Q: What does PBEsol give for the (111) face of Cu3Au-type Ni3Pt (10.6 Å film) (remark: doubtful)?
A: The near-Fermi-level density of states (DOS, window half-width ≈ 0.2 eV) is 1.772 states/eV per atom.

Task: estimate the PBEsol result for the (010) face of ZnCd3Se4 (#8) (10.5 Å film).
Answer: surface energy per unit area 0.30 J/m^2